Simulation summary

According to GFN1-xTB (tight binding), 2H-carborundum (P63mc) (started as wurtzite) has a total energy with respect to the R3m structure of 30.21 meV atom⁻¹.